Task: estimate the r²SCAN shifted to the HSE06 gap result for Cu$_2$LaO$_4$ [C2/c, monoclinic].
Answer: refractive index at long wavelengths 2.60, electronic permittivity 6.74, refractive index at 589 nm 3.49, birefringence at long wavelengths 0.634, birefringence at 589 nm 1.203 and onset of direct absorption at 1 per μm 1.87 eV

Task: estimate the DFT-r2SCAN result for ZrHf$_4$N$_6$ [Cmcm, orthorhombic].
Answer: elastic constant (C11) 539 GPa, elastic constant (C12) 152 GPa, elastic constant (C13) 141 GPa, elastic constant (C22) 468 GPa, elastic constant (C23) 137 GPa and elastic constant (C33) 352 GPa

Task: estimate the r²SCAN+rVV10 result for Cs3GaPu2Br9 [P-3m1].
Answer: sizes of spin moments (with spin-orbit coupling, Pu) 4.98 μB

Q: What does DFT-r2SCAN give for Cu$_4$Zr$_2$ScSi$_4$ [Immm, orthorhombic]?
A: The states at the Fermi level is 0.35 per eV per atom.

Q: What does r²SCAN+U give for PuTlCl$_6$ [R$\bar{3}$, rhombohedral]?
A: The field gradient Vzz (Tl) is 0.98 ×10²¹ V/m², the field gradient's asymmetry (Tl) is 0.00, the field gradient Vzz (Cl) is 9.54 ×10²¹ V/m², the field gradient's asymmetry (Cl) is 0.23, the quadrupole coupling size (Cl) is 18.8 MHz and the highest NQR line (Cl) is 9.51 MHz.

Task: estimate the DFT-r2SCAN result for Ca12MgCu6 [Im-3].
Answer: states at the Fermi level 0.68 per eV per atom

Experiment gives CsNdHgSe3 (Cmcm) a density of 6.219 g/cm³ (orthorhombic, 153 K, calculated from X-ray cell).
Q: What does r²SCAN+rVV10 give for CsNdHgSe3 [Cmcm]?
A: The shear modulus is 16.7 GPa, the Young's modulus is 41.4 GPa, the Poisson ratio is 0.24, the density is 6.15 g/cm³, the hydrostatic bulk modulus is 24.9 GPa and the universal anisotropy index is 0.98.

Q: What does DFT-r2SCAN give for IrMgCa [P$\bar{6}$2m, hexagonal]?
A: The states at the Fermi level is 0.44 per eV per atom.

Task: estimate the DFT-r2SCAN result for Co$_2$TaY [P4/mmm, tetragonal].
Answer: sizes of spin moments (with spin-orbit coupling, Co) 1.48 μB

Task: estimate the DFT-HSE06 result for Li3Fe2HP4O14 [P-1].
Answer: calculated least direct gap 4.38 eV

Q: What does DFT-r2SCAN give for IrRuSrO$_6$ [P312, trigonal]?
A: The mean electron mass is 3.40 electron masses.

Task: estimate the DFT-r2SCAN result for AuRh$_3$Sc$_4$ [P4/mmm, tetragonal].
Answer: colour CIELAB (L*) 72, colour CIELAB (a*) 11, colour CIELAB (b*) 18 and colour CIELAB (C*) 21